Computed values

zinc blende gallium phosphide (F-43m, #216)
functional: PBEsol, fully quasi-harmonic
mean linear thermal expansion coefficient at room temperature (full QHA, PBEsol): 5.2 ×10⁻⁶ K⁻¹
observed: linear thermal expansion coefficient 5.3 10⁻⁶/K (zincblende, single crystal, 300 K, n-type, 1-8e16 cm-3)

tetragonal InRh2La2 (P4/mbm, #127)
functional: DFT (PBEsol)
mean linear thermal expansion coefficient at room temperature (full QHA, PBEsol): 16.7 ×10⁻⁶ K⁻¹